[r²SCAN] hexagonal rhodium monoboride (RhB) (P6_3/mmc, no. 194) (remark: without LO-TO splitting): highest phonon wavenumber at q = 0 (without LO–TO splitting) = 564 cm^-1
[SevenNet-0 (machine-learned potential)] orthorhombic Ba4CuAgSi6 (Fmm2, no. 42) (remark: without LO-TO splitting): highest phonon wavenumber at q = 0 (without LO–TO splitting) = 322 cm^-1
[GGA-PBEsol] GaBN2 (P3m1) (remark: without LO-TO splitting): highest phonon wavenumber at q = 0 (without LO–TO splitting) = 1050 cm^-1
[MEAM (force field)] orthorhombic VNi (Amm2, no. 38) (remark: without LO-TO splitting): highest phonon wavenumber at q = 0 (without LO–TO splitting) = 376 cm^-1
[PET-OMat-S (machine-learned potential)] trigonal CuCo3Au3In3 (P3m1, no. 156) (remark: without LO-TO splitting): highest phonon wavenumber at q = 0 (without LO–TO splitting) = 218 cm^-1
[PET-OMat-S (machine-learned potential)] Sn2HgBi2 (I4/mmm) (remark: without LO-TO splitting): highest phonon wavenumber at q = 0 (without LO–TO splitting) = 121 cm^-1
[PET-MAD-S 1.6 (machine-learned potential)] BeAg2SnSe4 (I-42m) (remark: without LO-TO splitting): highest phonon wavenumber at q = 0 (without LO–TO splitting) = 502 cm^-1
[rVV10] triclinic C2H8Cl2N4Te2Zn (P-1, no. 2) (remark: without LO-TO splitting): highest phonon wavenumber at q = 0 (without LO–TO splitting) = 3538 cm^-1